First-principles data

gas-phase reaction MoCpH(CO)3 → MoH(CO)3 + Cp | a collision-limit estimate on ωB97M-V//PBE0-D3(BJ) (remark: not checked against measurements) | upper bound on log10(k∞/s⁻¹) at 200 °C -33.7 | upper bound on log10(k∞/s⁻¹) at 300 °C -24.2 | upper bound on log10(k∞/s⁻¹) at 400 °C -17.5
gas-phase reaction B(CF3)3 → B(CF3)2 + CF3 | a collision-limit estimate on CCSD(T)//PBE0-D3(BJ) (remark: not checked against measurements) | upper bound on log10(k∞/s⁻¹) at 200 °C -26.3 | upper bound on log10(k∞/s⁻¹) at 300 °C -18.2 | upper bound on log10(k∞/s⁻¹) at 400 °C -12.6
gas-phase reaction SiH3(SMe) → SiH3 + SMe | a collision-limit estimate on CCSD(T)//PBE0-D3(BJ) (remark: not checked against measurements) | upper bound on log10(k∞/s⁻¹) at 200 °C -20.3 | upper bound on log10(k∞/s⁻¹) at 300 °C -13.7 | upper bound on log10(k∞/s⁻¹) at 400 °C -9.0
the gas-phase reaction BMe2(NEtMe) → BMe(NEtMe) + Me | a collision-limit estimate on PBE0-D3(BJ) (remark: not checked against measurements) | upper bound on log10(k∞/s⁻¹) at 200 °C -26.6 | upper bound on log10(k∞/s⁻¹) at 300 °C -18.7 | upper bound on log10(k∞/s⁻¹) at 400 °C -13.1
gas-phase reaction SeClI → SeCl + I | a collision-limit estimate on r2SCAN-D4//PBE0-D3(BJ) (remark: not checked against measurements; spin-orbit coupling is treated only roughly) | upper bound on log10(k∞/s⁻¹) at 200 °C -2.2 | upper bound on log10(k∞/s⁻¹) at 300 °C 0.8 | upper bound on log10(k∞/s⁻¹) at 400 °C 2.9
gas-phase reaction Fe(chd)(CO)3 → Fe(chd)(CO)2 + CO, chd: 1,3-cyclohexadiene | a collision-limit estimate on ωB97M(2)//PBE0-D3(BJ) (remark: not checked against measurements; a ground state's spin is unsure) | upper bound on log10(k∞/s⁻¹) at 200 °C -7.3 | upper bound on log10(k∞/s⁻¹) at 300 °C -2.8 | upper bound on log10(k∞/s⁻¹) at 400 °C 0.4
gas-phase reaction GaBr → Ga + Br | a collision-limit estimate on r2SCAN-D4//PBE0-D3(BJ) (remark: not checked against measurements) | upper bound on log10(k∞/s⁻¹) at 200 °C -30.5 | upper bound on log10(k∞/s⁻¹) at 300 °C -22.6 | upper bound on log10(k∞/s⁻¹) at 400 °C -17.0
gas-phase reaction Ru(cod)(CO)3 → Ru(CO)3 + cod, cod: 1,5-cyclooctadiene | a collision-limit estimate on PBE0-D3(BJ) (remark: not checked against measurements) | upper bound on log10(k∞/s⁻¹) at 200 °C -6.4 | upper bound on log10(k∞/s⁻¹) at 300 °C -1.7 | upper bound on log10(k∞/s⁻¹) at 400 °C 1.5
gas-phase reaction [Ag(NEtMe)]2 → 2 Ag(NEtMe) | a collision-limit estimate on ωB97M-V//PBE0-D3(BJ) (remark: not checked against measurements) | upper bound on log10(k∞/s⁻¹) at 200 °C -3.1 | upper bound on log10(k∞/s⁻¹) at 300 °C 1.0 | upper bound on log10(k∞/s⁻¹) at 400 °C 3.9
gas-phase reaction GeMe3(OMe) → GeMe3 + OMe | a collision-limit estimate on PBE0-D3(BJ) (remark: not checked against measurements) | upper bound on log10(k∞/s⁻¹) at 200 °C -22.1 | upper bound on log10(k∞/s⁻¹) at 300 °C -15.0 | upper bound on log10(k∞/s⁻¹) at 400 °C -10.0
gas-phase reaction Si(iBu)4 → Si(iBu)3 + iBu | a collision-limit estimate on r2SCAN-D4//PBE0-D3(BJ) (remark: not checked against measurements) | upper bound on log10(k∞/s⁻¹) at 200 °C -14.4 | upper bound on log10(k∞/s⁻¹) at 300 °C -8.0 | upper bound on log10(k∞/s⁻¹) at 400 °C -3.6
the gas-phase reaction TeMe(nPr) → TeMe + nPr | a collision-limit estimate on ωB97M(2)//PBE0-D3(BJ) (remark: not checked against measurements; spin-orbit coupling is treated only roughly) | upper bound on log10(k∞/s⁻¹) at 200 °C -5.5 | upper bound on log10(k∞/s⁻¹) at 300 °C -1.2 | upper bound on log10(k∞/s⁻¹) at 400 °C 1.8
gas-phase reaction Te(NHMe)2 → Te(NHMe) + NHMe | a collision-limit estimate on ωB97M(2)//PBE0-D3(BJ) (remark: not checked against measurements) | upper bound on log10(k∞/s⁻¹) at 200 °C -3.7 | upper bound on log10(k∞/s⁻¹) at 300 °C 0.2 | upper bound on log10(k∞/s⁻¹) at 400 °C 3.0
gas-phase reaction Si(NEtMe)4 → Si(NEtMe)3 + NEtMe | a collision-limit estimate on ωB97M-V//PBE0-D3(BJ) (remark: not checked against measurements) | upper bound on log10(k∞/s⁻¹) at 200 °C -25.6 | upper bound on log10(k∞/s⁻¹) at 300 °C -17.5 | upper bound on log10(k∞/s⁻¹) at 400 °C -11.8
gas-phase reaction TiF3Cl → TiF3 + Cl | a collision-limit estimate on CCSD(T)//PBE0-D3(BJ) (remark: not checked against measurements) | upper bound on log10(k∞/s⁻¹) at 200 °C -25.8 | upper bound on log10(k∞/s⁻¹) at 300 °C -18.4 | upper bound on log10(k∞/s⁻¹) at 400 °C -13.2
gas-phase reaction MoCl5(PH3) → MoCl5 + PH3 | a collision-limit estimate on PBE0-D3(BJ) (remark: not checked against measurements) | upper bound on log10(k∞/s⁻¹) at 200 °C 9.2 | upper bound on log10(k∞/s⁻¹) at 300 °C 10.5 | upper bound on log10(k∞/s⁻¹) at 400 °C 11.4
gas-phase reaction Mg(NHtBu)2 → Mg(NHtBu) + NHtBu | a collision-limit estimate on CCSD(T)//PBE0-D3(BJ) (remark: not checked against measurements) | upper bound on log10(k∞/s⁻¹) at 200 °C -16.9 | upper bound on log10(k∞/s⁻¹) at 300 °C -10.5 | upper bound on log10(k∞/s⁻¹) at 400 °C -5.9
gas-phase reaction SiMe3(NHSiMe3) → SiMe3 + NHSiMe3 | a collision-limit estimate on CCSD(T)//PBE0-D3(BJ) (remark: not checked against measurements) | upper bound on log10(k∞/s⁻¹) at 200 °C -33.1 | upper bound on log10(k∞/s⁻¹) at 300 °C -23.8 | upper bound on log10(k∞/s⁻¹) at 400 °C -17.3
gas-phase reaction ScCp2H → ScCp2 + H | a collision-limit estimate on CCSD(T)//PBE0-D3(BJ) (remark: not checked against measurements) | upper bound on log10(k∞/s⁻¹) at 200 °C -15.9 | upper bound on log10(k∞/s⁻¹) at 300 °C -10.2 | upper bound on log10(k∞/s⁻¹) at 400 °C -6.3
gas-phase reaction CoCp(CO)(SMe2) → CoCp(SMe2) + CO | a collision-limit estimate on ωB97M-V//PBE0-D3(BJ) (remark: not checked against measurements; unsure, as CCSD(T) disagrees; a ground state's spin is unsure) | upper bound on log10(k∞/s⁻¹) at 200 °C 8.6 | upper bound on log10(k∞/s⁻¹) at 300 °C 10.5 | upper bound on log10(k∞/s⁻¹) at 400 °C 11.8
gas-phase reaction InH2Br → InH2 + Br | a collision-limit estimate on ωB97M-V//PBE0-D3(BJ) (remark: not checked against measurements) | upper bound on log10(k∞/s⁻¹) at 200 °C -22.9 | upper bound on log10(k∞/s⁻¹) at 300 °C -16.1 | upper bound on log10(k∞/s⁻¹) at 400 °C -11.4
gas-phase reaction ReO3I → ReO3 + I | a collision-limit estimate on ωB97M(2)//PBE0-D3(BJ) (remark: not checked against measurements) | upper bound on log10(k∞/s⁻¹) at 200 °C -15.2 | upper bound on log10(k∞/s⁻¹) at 300 °C -9.7 | upper bound on log10(k∞/s⁻¹) at 400 °C -5.8
gas-phase reaction MoMe5 → MoMe4 + Me | a collision-limit estimate on PBE0-D3(BJ) (remark: not checked against measurements) | upper bound on log10(k∞/s⁻¹) at 200 °C 4.5 | upper bound on log10(k∞/s⁻¹) at 300 °C 6.9 | upper bound on log10(k∞/s⁻¹) at 400 °C 8.5
gas-phase reaction Ni(PF3)3 → Ni(PF3)2 + PF3 | a collision-limit estimate on ωB97M-V//PBE0-D3(BJ) (remark: not checked against measurements) | upper bound on log10(k∞/s⁻¹) at 200 °C 2.2 | upper bound on log10(k∞/s⁻¹) at 300 °C 4.9 | upper bound on log10(k∞/s⁻¹) at 400 °C 6.8
gas-phase reaction S(OH) → S + OH | a collision-limit estimate on PBE0-D3(BJ) (remark: not checked against measurements) | upper bound on log10(k∞/s⁻¹) at 200 °C -19.7 | upper bound on log10(k∞/s⁻¹) at 300 °C -13.5 | upper bound on log10(k∞/s⁻¹) at 400 °C -9.1
gas-phase reaction [ZnH(SMe)]2 → 2 ZnH(SMe) | a collision-limit estimate on ωB97M(2)//PBE0-D3(BJ) (remark: not checked against measurements) | upper bound on log10(k∞/s⁻¹) at 200 °C 5.8 | upper bound on log10(k∞/s⁻¹) at 300 °C 8.1 | upper bound on log10(k∞/s⁻¹) at 400 °C 9.6
gas-phase reaction TaCl2(OH)3 → TaCl(OH)3 + Cl | a collision-limit estimate on r2SCAN-D4//PBE0-D3(BJ) (remark: not checked against measurements) | upper bound on log10(k∞/s⁻¹) at 200 °C -29.2 | upper bound on log10(k∞/s⁻¹) at 300 °C -21.0 | upper bound on log10(k∞/s⁻¹) at 400 °C -15.3
gas-phase reaction Ti(NCO)(NMe2)3 → Ti(NMe2)3 + NCO | a collision-limit estimate on ωB97M(2)//PBE0-D3(BJ) (remark: not checked against measurements) | upper bound on log10(k∞/s⁻¹) at 200 °C -35.9 | upper bound on log10(k∞/s⁻¹) at 300 °C -26.3 | upper bound on log10(k∞/s⁻¹) at 400 °C -19.6
gas-phase reaction NbCl5(OH2) → NbCl5 + H2O | a collision-limit estimate on CCSD(T)//PBE0-D3(BJ) (remark: not checked against measurements) | upper bound on log10(k∞/s⁻¹) at 200 °C 9.7 | upper bound on log10(k∞/s⁻¹) at 300 °C 10.8 | upper bound on log10(k∞/s⁻¹) at 400 °C 11.6
gas-phase reaction PCl2(NEtMe) → PCl2 + NEtMe | a collision-limit estimate on ωB97M(2)//PBE0-D3(BJ) (remark: not checked against measurements) | upper bound on log10(k∞/s⁻¹) at 200 °C -14.5 | upper bound on log10(k∞/s⁻¹) at 300 °C -8.6 | upper bound on log10(k∞/s⁻¹) at 400 °C -4.4
the gas-phase reaction CH2I2 → CHI2 + H | a collision-limit estimate on r2SCAN-D4//PBE0-D3(BJ) (remark: not checked against measurements) | upper bound on log10(k∞/s⁻¹) at 200 °C -24.8 | upper bound on log10(k∞/s⁻¹) at 300 °C -17.5 | upper bound on log10(k∞/s⁻¹) at 400 °C -12.3
gas-phase reaction YCl2(NHtBu) → YCl2 + NHtBu | a collision-limit estimate on ωB97M-V//PBE0-D3(BJ) (remark: not checked against measurements) | upper bound on log10(k∞/s⁻¹) at 200 °C -25.0 | upper bound on log10(k∞/s⁻¹) at 300 °C -17.2 | upper bound on log10(k∞/s⁻¹) at 400 °C -11.7